Calculated properties

Zn₂CdSeTe₂ [P2] (uniaxial strain ε = -1.2% along [010]) was studied in DD-PBE0, where its calculated energy gap equals 0.7 eV. CuPdSr₂N [P4/mmm] was studied in HSE12 (remark: doubtful), where its calculated energy gap equals 0.6 eV. Within PBEsol+U, Cd4STe3 [P3m1] is found to have a calculated energy gap of 0.2 eV. Within HISS, Cd₂YSbO₆ [R3] is found to have a calculated energy gap of 4.6 eV. Sc₂Mg₃O₆ [R3m] was studied in DFT-HSE06, where its calculated energy gap equals 4.2 eV. molybdenum dinitride [P6₃/mmc] was studied in B3LYP, where its calculated energy gap equals 2.0 eV. Within N12-SX, GeSi2 [Imma] is found to have a calculated energy gap of 1.1 eV. Cr2NiPtN [P4/mmm] was studied in PBEsol+DMFT, where its calculated energy gap equals 0.0 eV.